Calculated properties

one N2 molecule on free-standing graphene with a six-atom pore (one ring), in the physisorbed state / r²SCAN+rVV10 (remark: the molecule can also react with the sheet) / maximum atomic displacement in the sheet: 0.02 Å / total spin moment Ms: 0.00 μ_B / magnitude of the largest atomic moment opposing the main one, in its PAW sphere: 0.58 μ_B / largest per-atom magnetic moment, absolute size within its PAW sphere: 0.58 μ_B
the reactant complex of the gas-phase protolysis W(NH2)Cl4 + NH3 → W(NH2)2Cl3 + HCl, doublet / r²SCAN-D4//ωB97X-D3(BJ) (remark: not checked against measurements; strong spin-orbit coupling is left out) / H(298 K) − ΣH(free reactants, 298 K): -99.9 kJ mol⁻¹
cubic ZnTe (zinc telluride) [F-43m, cubic], vanadium at the Zn position / r²SCAN+rVV10 with HSE06 band edges (remark: this method missed its lab check on levels) / ZPL energy for electron capture by the +1 charge state: 1.51 eV / reorganization energy for electron capture by the q = +1 defect: 0.22 eV / avg. phonon energy (e⁻ capture at q = +1): 17 meV / Huang–Rhys factor (lower bound) for electron capture in the +1 charge state: 13.0 / classical energy barrier to non-radiative electron capture by the defect in charge state +1: 1.86 eV / emission linewidth at 300 K for electron capture by the +1 charge state: 0.26 eV
SiH3CH3* → SiH2CH3* + H* over RuSi(110) in the CsCl structure type, Ru/Si-terminated, carrying 3.1 PF3/nm², in-plane cell area 0.97 nm² / RPBE//rev-vdW-DF2 (remark: it may split as it lands) / forward activation barrier from the adsorbed reactant: 0.30 eV
cubic WN (tungsten mononitride) [Pm-3m, cubic], B trapped at a vacancy of W, boron with 3 N in its first coordination shell / r2SCAN / B LVM energy (lowest of 3 modes, fixed host): 65 meV / ħω_2 of B in the frozen host (ω1 ≤ ω2 ≤ ω3): 98 meV / highest vibrational mode energy ħω of B (host atoms fixed): 133 meV
non-crystalline La2Si2O7, reaction Si-O + H2 → Si-H + H-O of one molecule with one Si-O bond, at one 1.59 Å bond picked for a low transition state, with the attacked Si bonded to 4 O, and the leaving O to 1 Si and 2 La at angles of 94° and 114° to the bond, at the transition state / r²SCAN+rVV10 (remark: a learned potential made the glass; other bonds change too; the attacked bond doesn't fully break) / partial-Hessian imaginary frequency (remaining host atoms fixed): 106 1/cm / Si–O distance (attacked atom to leaving atom): 1.65 Å / separation between the Si under attack and the incoming molecule's attacking H: 2.56 Å / distance d(H–H) between the molecule's attacking atom and the atom being transferred: 1.64 Å / d(O_leaving–H_transferred): 1.00 Å
P-3m1 HfS2 doped with 6.2×10^20 cm^-3 N on S sites (2.08% substitution), layered bulk, neutral dopants in a periodic supercell, undoped r2SCAN+rVV10 lattice parameters, without SOC / LAK on r²SCAN+rVV10 geometries (remark: not checked against measurements) / rigid-band EV − EF of the undoped host at the same hole density: 0.127 eV / density of states at the Fermi energy for a rigid-band model of the pristine host with equal hole density: 5.1e+21 per eV per cm³
elementary step *HfNI → *HfI + *N on the Hf/N-terminated (100) facet of HfN / harmonic transition-state theory on r²SCAN+rVV10//rev-vdW-DF2 (remark: the same calculation in rev-vdW-DF2 missed its lab check on barriers) / log10 of the forward rate coefficient in s⁻¹ at 200 °C: -26.3 / log10 of the forward rate coefficient in s⁻¹ at 300 °C: -19.6 / log10 of the forward rate coefficient in s⁻¹ at 400 °C: -14.9 / log10(k_rev/s⁻¹) at 300 °C, per site at unit coverages: 4.7
clean Rh(111) surface, O atom (bonded to 3 Rh of the surface) of the adsorbed product of the step OMe* → O* + CH3* (earlier: OMe is adsorbed alone), coverage 1.01 × 10¹⁴ cm⁻² / RPBE ΔSCF on r²SCAN+rVV10 geometries (remark: not checked against measurements; the product may have lower forms) / core-level O 1s binding-energy shift (relative to O bonded to H and C in gaseous MeOH, after adding the adsorbate-free surface's work function): -4.22 eV
an N dangling bond (backed by three Al) with added F near the interface of Al2O3 on Al0.25Ga0.75N(0001), 1.3 Å into the Al0.25Ga0.75N from interface 2, the N face, (000-1), of Al0.25Ga0.75N against Al2O3 / r2SCAN (remark: one site in one model; the site was built around H, so may be tight; a lower structure may be missing; not checked against measurements) / binding energy Eb referenced to an isolated F atom, positive for a bound state, with the defect charge unchanged at 0: 2.41 eV / E_bind(F) (relative to the isolated atom, εF at the VBM of Al0.25Ga0.75N, positive if exothermic): 2.26 eV
cubic ordered Ga0.875Al0.125As [F-43m, cubic], Ag at the Al position, chemically ordered alloy / HSE06 (remark: spin-orbit coupling matters here, and is left out; may be too deep; less sure for a partly filled d or f shell) / charge-state transition level (-/0) referenced to the VBM: 0.37 eV / charge-state transition level (-/0) under the CBM: 1.12 eV / charge-state transition level (2-/-) referenced to the VBM: 0.86 eV / charge-state transition level (2-/-) under the CBM: 0.62 eV
amorphous In-Zn mixed oxide with a molar In-to-Zn ratio of 1:1, In atom (neighbours O at 2.07, 2.08, 2.12, 2.14 and 2.18 Å; nearest metal Zn at 3.00 Å; 4.43 Å from the defect) at an O vacancy holding one H (charge 0; as H on metal; the missing O was bonded to 2 In and 1 Zn; nearest metals Zn at 1.9 Å, In at 2.1 Å, In at 2.9 Å, In at 3.2 Å and In at 3.4 Å) / LAK on r²SCAN geometries (remark: a learned potential made the glass; it may ionize in a larger cell; this form is never the stable one in HSE06) / s contribution to the local spin moment in the PAW sphere: 0.004 electrons / p-projected spin density integrated over the atomic PAW sphere: 0.003 electrons / d-projected spin population within the atomic PAW sphere: 0.001 electrons